Calculated properties

Fe$_{3}$CoMn$_{3}$ (No. 8), +1% biaxial strain in the (100) plane by MACE-MPA-0 (machine-learned potential) => energy relative to the unstrained cell 1.368 meV/atom, mean in-plane stress, positive in tension 1.897 GPa
scandium(III) oxide (No. 167), -1% uniaxial strain along [1-100] by rigid-ion Morse (force field) => energy relative to the unstrained cell 0.908 meV/atom, uniaxial stress, positive in tension -2.482 GPa